Simulation summary

At the r2SCAN+rVV10 level, Pm-3m KMgF3(110) on F-43m GaAs(110), fit 2 shows a work of separation of 0.774 J/m², a shortest distance across of 2.06 Å and an interface dipole of -1.46 eV.
At the r2SCAN+rVV10 level, LaOCl(001) on an AgGaS2(101) substrate shows a work of separation of 0.243 J/m², a shortest distance across of 2.80 Å and an interface dipole of -0.382 eV.
According to r2SCAN+rVV10, Si(110) on a Ca3WO6(001) substrate has a work of separation of 1.63 J/m², a shortest distance across of 1.68 Å and an interface dipole of 2.84 eV.
At the r2SCAN+rVV10 level, Li2Te(110) on a Ca4Sb2O(001) substrate shows a work of separation of 0.409 J/m², a shortest distance across of 2.82 Å and an interface dipole of -0.111 eV.
At the r2SCAN+rVV10 level, AlAs(110) on a SrWO4(001) substrate shows a work of separation of 0.855 J/m², a shortest distance across of 1.86 Å and an interface dipole of 0.974 eV.
According to r2SCAN+rVV10, RbLaO2(0001) on an InGaO3(0001) substrate has a work of separation of 0.421 J/m², a shortest distance across of 2.95 Å and an interface dipole of -2.54 eV.
According to r2SCAN+rVV10, AlP(110) on a Si(110) substrate has a work of separation of 2.75 J/m², a shortest distance across of 2.29 Å and an interface dipole of -0.417 eV.
According to r2SCAN+rVV10, KPrO2(10-14) on a RbNdO2(10-14) substrate has a work of separation of 1.41 J/m², a shortest distance across of 2.42 Å and an interface dipole of 0.369 eV.